Computed values

Formula  Case  Functional  Remark  Result
wurtzite AlN alloyed with La at 8.33% of the cation sites  (0001) film, εxx = εyy = 0%, single SQS cell (Al44La4N48), single ferroelectric domain  r2SCAN+rVV10  not checked against measurements  piezoelectric coefficient e33 1.50 C/m²; piezoelectric coefficient e31 -0.59 C/m²; piezoelectric coefficient e15 -0.44 C/m²; clamped-film piezoelectric coefficient e31,f -1.07 C/m²
the gas-phase ion-pair formation e⁻ + Ge(OH)(Me-amd) → Ge(Me-amd)⁺ + OH⁻ + e⁻  Me-amd: N,N'-dimethylacetamidinato  B2GP-PLYP-D3(BJ)//ωB97X-D3(BJ)  not checked against measurements  thermochemical reaction threshold ΔE(0 K) 8.06 eV
an adlayer of NO on Si-terminated IrSi(011) (axes b < a < c)  1.57 nm² cell  rev-vdW-DF2  not checked against measurements; the surface itself rearranges; lies above a mixture of thinner and denser layers in rev-vdW-DF2  coverage-averaged adsorption energy at 8.9/nm², per adsorbate, negative when stable -1.40 eV; coverage-averaged adsorption energy at 9.5/nm², per adsorbate, negative when stable -1.34 eV
vanadium on W's site beside O on Se's site in free-standing monolayer 2H-WSe2  -  r2SCAN+rVV10  not checked against measurements  formation energy when neutral (from bcc V, O2 gas, bcc W and solid Se) -2.20 eV